When Y-doped β-Ga2O3 (C2/m, 4.17% of Ga sites substituted, 1.6×10²¹ cm⁻³) (periodic array of neutral dopants, site beside 6 O, at the undoped r2SCAN lattice, site symmetry m, no spin-orbit coupling) is calculated with TASK on r²SCAN geometries (remark: not checked against measurements), the host-core-aligned shift of the valence band maximum (VBM) with doping is -0.022 eV, the VBM spectral weight is 94 %, the Y character of the VBM is 0.4 %, the conduction-band shift ΔE_c relative to the undoped crystal, aligned at the host cores is 0.142 eV, the conduction-band-edge spectral weight after doping is 94 % and the Y share of the CB edge is 0.8 %.
When 2H-WSe2 (P63/mmc) with As on 2.08% of the Se sites (6.7×10²⁰ cm⁻³) (bulk layered crystal, periodic array of neutral dopants, at the undoped r2SCAN+rVV10 lattice, no spin-orbit coupling) is calculated with LAK on r²SCAN+rVV10 geometries (remark: not checked against measurements), the host-core-aligned shift of the valence band maximum (VBM) with doping is 0.085 eV, the VBM spectral weight is 95 %, the As character of the VBM is 2.8 %, the conduction-band shift ΔE_c relative to the undoped crystal, aligned at the host cores is 0.030 eV, the conduction-band-edge spectral weight after doping is 98 % and the As share of the CB edge is 0.2 %.
We ran TASK on r²SCAN geometries on InGaZnO4 (R3m) with Sc on 25% of the Ga sites (3.1×10²¹ cm⁻³) (crystal with Ga and Zn in separate layers, periodic array of neutral dopants, at the undoped r2SCAN lattice, no spin-orbit coupling) (remark: not checked against measurements) and found that its host-core-aligned shift of the valence band maximum (VBM) with doping is -0.007 eV, its VBM spectral weight is 98 %, its Sc character of the VBM is 0.5 %, its conduction-band shift ΔE_c relative to the undoped crystal, aligned at the host cores is 0.264 eV, its conduction-band-edge spectral weight after doping is 93 % and its Sc share of the CB edge is 1.3 %.
When SnO2:H (P42/mnm, 1.04% of O sites, [H] = 5.7×10²⁰ cm⁻³) (periodic array of neutral dopants, at the undoped r2SCAN lattice, no spin-orbit coupling) is calculated with LAK on r²SCAN geometries (remark: not checked against measurements), the host-core-aligned shift of the valence band maximum (VBM) with doping is -0.019 eV, the VBM spectral weight is 96 %, the H character of the VBM is 0.0 %, the conduction-band shift ΔE_c relative to the undoped crystal, aligned at the host cores is 0.096 eV, the conduction-band-edge spectral weight after doping is 97 % and the H share of the CB edge is 0.9 %.
We ran TASK on r²SCAN geometries on bulk ZnO (P63mc) in which beryllium occupies 2.78% of the zinc positions (impurity density 1.2×10²¹ cm⁻³) (periodic array of neutral dopants, at the undoped r2SCAN lattice, no spin-orbit coupling) (remark: not checked against measurements) and found that its host-core-aligned shift of the valence band maximum (VBM) with doping is -0.041 eV, its VBM spectral weight is 93 %, its Be character of the VBM is 0.0 %, its conduction-band shift ΔE_c relative to the undoped crystal, aligned at the host cores is 0.018 eV, its conduction-band-edge spectral weight after doping is 100 % and its Be share of the CB edge is 0.7 %.
When SnO2 (P42/mnm) doped on the O site at an atomic ratio F/(F+O) of 3.12% (1.7×10²¹ cm⁻³) (periodic array of neutral dopants, at the undoped r2SCAN lattice, no spin-orbit coupling) is calculated with DFT-r2SCAN (remark: not checked against measurements), the host-core-aligned shift of the valence band maximum (VBM) with doping is -0.071 eV, the VBM spectral weight is 95 %, the F character of the VBM is 0.2 %, the conduction-band shift ΔE_c relative to the undoped crystal, aligned at the host cores is -0.148 eV, the conduction-band-edge spectral weight after doping is 99 % and the F share of the CB edge is 0.7 %.
We ran DFT-r2SCAN on P63mc 4H-SiC with 2.78% Sb occupancy of the Si sublattice (1.3×10²¹ cm⁻³) (periodic array of neutral dopants, site beside 4 C (quasi-cubic), at the undoped r2SCAN lattice, site symmetry 3m, no spin-orbit coupling) (remark: not checked against measurements; another form is close in energy, and other methods may prefer it) and found that its host-core-aligned shift of the valence band maximum (VBM) with doping is -0.050 eV, its VBM spectral weight is 99 %, its Sb character of the VBM is 1.1 %, its conduction-band shift ΔE_c relative to the undoped crystal, aligned at the host cores is -0.105 eV, its conduction-band-edge spectral weight after doping is 99 % and its Sb share of the CB edge is 7.2 %.
When hexagonal 2H-MoS2 (P63/mmc) with Mo sites 2% occupied by V (3.7×10²⁰ dopants/cm³) (bulk layered crystal, periodic array of neutral dopants, at the undoped r2SCAN+rVV10 lattice, no spin-orbit coupling) is calculated with LAK on r²SCAN+rVV10 geometries (remark: not checked against measurements), the host-core-aligned shift of the valence band maximum (VBM) with doping is 0.053 eV, the VBM spectral weight is 97 %, the V character of the VBM is 3.6 %, the conduction-band shift ΔE_c relative to the undoped crystal, aligned at the host cores is 0.021 eV, the conduction-band-edge spectral weight after doping is 99 % and the V share of the CB edge is 0.9 %.
We ran DFT-r2SCAN on Ti-substituted ZnO (P63mc, Zn-site dopant fraction 2.08%, dopant density 8.8×10²⁰ cm⁻³) (periodic array of neutral dopants, at the undoped r2SCAN lattice, no spin-orbit coupling) (remark: not checked against measurements) and found that its host-core-aligned shift of the valence band maximum (VBM) with doping is -0.016 eV, its VBM spectral weight is 85 %, its Ti character of the VBM is 0.1 %, its conduction-band shift ΔE_c relative to the undoped crystal, aligned at the host cores is -0.023 eV, its conduction-band-edge spectral weight after doping is 99 % and its Ti share of the CB edge is 0.6 %.
When Sn-substituted GaAs (F-43m, Ga-site dopant fraction 6.25%, dopant concentration 1.4×10²¹ cm⁻³) (periodic array of neutral dopants, at the undoped r2SCAN lattice, no spin-orbit coupling) is calculated with HSE06 on r²SCAN geometries (remark: not checked against measurements), the host-core-aligned shift of the valence band maximum (VBM) with doping is -0.055 eV, the VBM spectral weight is 99 %, the Sn character of the VBM is 1.8 %, the conduction-band shift ΔE_c relative to the undoped crystal, aligned at the host cores is -0.132 eV, the conduction-band-edge spectral weight after doping is 97 % and the Sn share of the CB edge is 5.6 %.
When heavily doped InP (F-43m) with 3.7% substitution of P by S ([S] = 7.3×10²⁰ cm⁻³) (periodic array of neutral dopants, at the undoped r2SCAN+rVV10 lattice, no spin-orbit coupling) is calculated with HSE06 on r²SCAN geometries (remark: not checked against measurements), the host-core-aligned shift of the valence band maximum (VBM) with doping is -0.070 eV, the VBM spectral weight is 97 %, the S character of the VBM is 1.1 %, the conduction-band shift ΔE_c relative to the undoped crystal, aligned at the host cores is -0.193 eV, the conduction-band-edge spectral weight after doping is 91 % and the S share of the CB edge is 3.5 %.
When SiGe (F-43m) with In on 3.12% of the Ge sites (7.3×10²⁰ cm⁻³) (ordered alloy, periodic array of neutral dopants, at the undoped r2SCAN lattice, no spin-orbit coupling) is calculated with DFT-r2SCAN (remark: not checked against measurements), the host-core-aligned shift of the valence band maximum (VBM) with doping is 0.159 eV, the VBM spectral weight is 90 %, the In character of the VBM is 5.8 %, the conduction-band shift ΔE_c relative to the undoped crystal, aligned at the host cores is 0.054 eV, the conduction-band-edge spectral weight after doping is 98 % and the In share of the CB edge is 1.2 %.
We ran HSE06 on r²SCAN geometries on titanium-doped R3m InGaZnO4 with a dopant concentration of 3.1×10²¹ cm⁻³ (25% of the indium sites) (crystal with Ga and Zn in separate layers, periodic array of neutral dopants, at the undoped r2SCAN lattice, no spin-orbit coupling) (remark: not checked against measurements) and found that its host-core-aligned shift of the valence band maximum (VBM) with doping is 0.014 eV, its VBM spectral weight is 98 %, its Ti character of the VBM is 0.1 %, its difference in valence band edge energy between spin channels (minority minus majority) is 0.000 eV, its conduction-band shift ΔE_c relative to the undoped crystal, aligned at the host cores is 0.303 eV and its conduction-band-edge spectral weight after doping is 89 %.
We ran LAK on r²SCAN geometries on 3C-SiC (F-43m) with Ga on 6.25% of the Si sites (3.0×10²¹ cm⁻³) (periodic array of neutral dopants, at the undoped r2SCAN lattice, no spin-orbit coupling) (remark: not checked against measurements) and found that its host-core-aligned shift of the valence band maximum (VBM) with doping is 0.213 eV, its VBM spectral weight is 86 %, its Ga character of the VBM is 6.5 %, its conduction-band shift ΔE_c relative to the undoped crystal, aligned at the host cores is 0.195 eV, its conduction-band-edge spectral weight after doping is 97 % and its Ga share of the CB edge is 4.3 %.
We ran HSE06 on r²SCAN geometries on C-substituted InAs (F-43m, In-site dopant fraction 6.25%, dopant concentration 1.1×10²¹ cm⁻³) (periodic array of neutral dopants, at the undoped r2SCAN+rVV10 lattice, no spin-orbit coupling) (remark: not checked against measurements; its carriers are neither clearly free nor bound) and found that its host-core-aligned shift of the valence band maximum (VBM) with doping is -0.047 eV, its VBM spectral weight is 88 % and its C character of the VBM is 0.9 %.
When 3C-SiC (F-43m) with Ga on 3.12% of the Si sites (1.5×10²¹ cm⁻³) (periodic array of neutral dopants, at the undoped r2SCAN lattice, no spin-orbit coupling) is calculated with DFT-r2SCAN (remark: not checked against measurements), the host-core-aligned shift of the valence band maximum (VBM) with doping is 0.134 eV, the VBM spectral weight is 88 %, the Ga character of the VBM is 4.6 %, the conduction-band shift ΔE_c relative to the undoped crystal, aligned at the host cores is 0.109 eV, the conduction-band-edge spectral weight after doping is 98 % and the Ga share of the CB edge is 2.1 %.